Calculated properties

PBE force theorem, mean field run on Co6RhPd intermetallic [P-6m2], transition: Curie finished: T_C (MFA, magnetic force theorem) = 1628 K